Computed values

fluorite-type CoSi2 (Fm-3m) by r²SCAN (remark: without LO-TO splitting) -> top zone-centre optical mode 348 cm⁻¹
WSiC2 (P63mc) by PET-OMat-S (machine-learned potential) (remark: without LO-TO splitting) -> top zone-centre optical mode 795 cm⁻¹
HfZr4O10 (I4/mmm) by PBEsol (remark: without LO-TO splitting) -> top zone-centre optical mode 684 cm⁻¹
La3Tl (#221) by PET-OMat-S (machine-learned potential) (remark: without LO-TO splitting) -> top zone-centre optical mode 93 cm⁻¹